DFT results

Ni₄Ge₃Si(102) surface [P2₁/m], spin-restricted by r2SCAN+rVV10 => E_surf 1.88 J/m^2
ScTiO₃(012) surface [Pnma] by r2SCAN => E_surf 1.41 J/m^2
Ti10O19 [C2/m], (110) surface by PBEsol => E_surf 0.65 J/m^2
AcSi(043) surface [Cmcm] by r2SCAN+rVV10 => E_surf 1.00 J/m^2
Cs₃Ag₃Sb₂(0001) surface [R3̄m] by r2SCAN+rVV10 (remark: may be polar) => E_surf 0.40 J/m^2
Cs3YRu4Si2P2 [Cmcm], (010) surface by r2SCAN+rVV10 => E_surf 0.10 J/m^2
NaLaTa₂O₇(010) surface [Cmc2₁] by r2SCAN => E_surf 0.78 J/m^2
inverse Heusler Mn₂NiAl(110) surface by r2SCAN => E_surf 1.73 J/m^2
BaPdSi [P213], (100) surface by PBEsol => E_surf 1.04 J/m^2
Nb6Ni16Ge3As4 [R-3m], (11-20) surface, no spin by r2SCAN => E_surf 1.84 J/m^2
SrY2PO2N3 [Fmm2], (101) surface by r2SCAN => E_surf 1.50 J/m^2
NaNbTe2 [P63/mmc], (10-12) surface by r2SCAN => E_surf 0.45 J/m^2
Tl₂Co₂O₇(100) surface [Fd3̄m] by r2SCAN => E_surf 1.14 J/m^2
Rh₃CuGa₆(011̄2) surface [P3m1] by r2SCAN => E_surf 1.16 J/m^2
Y₃BiO₃(312̄) surface [C2/m] by PBEsol => E_surf 0.76 J/m^2
SrCa₂PSI(112̄0) surface [P3m1] by r2SCAN => E_surf 0.73 J/m^2
TiRu₄Ga₅(100) surface [Cmmm] by r2SCAN => E_surf 1.06 J/m^2
Na2TbAu2Te4 [C2/m], (113) surface by r2SCAN => E_surf 0.27 J/m^2
CaAg₅BeAl₅Te₁₂(201̄) surface [C2] by r2SCAN => E_surf 0.31 J/m^2
Rb₂SnO₃(311) surface [Cmcm] by r2SCAN => E_surf 0.49 J/m^2
BaPtSi₃(112) surface [I4mm] by r2SCAN => E_surf 0.85 J/m^2
SrTiN₂(001) surface [P4/nmm] by r2SCAN+rVV10 => E_surf 0.91 J/m^2
Lu₂I₂Cl(601̄) surface [C2/m] by r2SCAN+rVV10 => E_surf 0.17 J/m^2
Zr₂CSb₂(0001) surface [P3̄m1] by r2SCAN => E_surf 0.06 J/m^2
CaLa₃Hf₂Ru₂O₁₂(011) surface [P1] by r2SCAN => E_surf 1.36 J/m^2
Ni₄As₃P₂(202̄1) surface [P6̄m2], spin-restricted by r2SCAN => E_surf 0.92 J/m^2
weberite-type Y₃TaO₇(101) surface [C222₁] by r2SCAN => E_surf 0.94 J/m^2
Ba₄HfTi₃O₁₂(112) surface [I4mm] by r2SCAN => E_surf 1.12 J/m^2
PbS2 [P-3m1], (11-21) surface by r2SCAN+rVV10 => E_surf 0.31 J/m^2
Ba₃Sc₂Te₂O₁₂(210) surface [Pn3̄m] by r2SCAN (remark: may be polar) => E_surf 1.37 J/m^2
Pt₄AlTe₄Br₃(0001) surface [P3̄m1] by r2SCAN+rVV10 => E_surf 0.06 J/m^2
Cs2Ge2SiO7 [Pmn21], (110) surface by r2SCAN+rVV10 => E_surf 0.79 J/m^2